Simulation summary

According to LAK on r2SCAN geometries, a Ga atom (bonded to 4 O at 1.80 to 1.86 Å) in amorphous indium gallium zinc oxide with an atomic ratio of In:Ga:Zn = 1:2:1 (defect-free, quenched sample 1) (remark: such values missed their lab check; a learned potential made the glass) has a quadrupole interaction constant C_Q of the ⁷¹Ga nucleus of -10.3 MHz.